rock-salt YBi, (001) surface plane, d_slab = 15.8 Å | revPBE (remark: doubtful: it includes the strain energy of another functional's geometry) | E_surf: 0.39 J/m2